DFT results

A Zn atom occupying a Sn lattice site (5-fold site) in Ca$_{2}$Pt$_{4}$AuSn$_{3}$ (C222) (1 out of 9) was studied in DFT (PBEsol), where its N(E) within ~0.4 eV of E$_{F}$ equals 0.410 states/eV per atom.

MgCu2O3 (Pmmn) was studied in r²SCAN+D3(BJ)-ATM, where its N(E) within ~0.4 eV of E$_{F}$ equals 0.338 states/eV per atom.

Within rev-vdW-DF2, MoReSe$_{4}$ (Pmmn) is found to have a N(E) within ~0.4 eV of E$_{F}$ of 0.419 states/eV per atom.

A P atom occupying a Bi lattice site in NiBiTe (P3m1) (1 out of 9) was studied in r²SCAN+SOC, where its N(E) within ~0.4 eV of E$_{F}$ equals 0.429 states/eV per atom.